DFT results

1. InGa3P3Sb (P3m1): HSE06 bulk elastic modulus 71 GPa
2. LaTeF (P-6m2): PET-OMAD-S (machine-learned potential) bulk elastic modulus 46 GPa